SevenNet-l3i5 (machine-learned potential) gives LaYAl2O6 (P4/mmm, No. 123) a mean atomic volume of 10.7 Å3/atom.
PBE gives Tm2CoNi2 (Cmce, No. 64) a mean atomic volume of 16.8 Å3/atom.